DD-PBE0 on HSE06 geometries run on B1 magnesia, V(Mg) defect, charge +2, spin 2, about D4h symmetry, nucleus: Mg with 6 O at 2.00 to 2.25 Å, 2.25 Å from the atom with the most spin, mean of 4 alike (remark: HSE06, which gave the structure, may spread the hole too far) finished: magnesium-25 quadrupole coupling constant eQV_zz/h = 6.38 MHz, Voronoi spin population of the atom = 0.008 electrons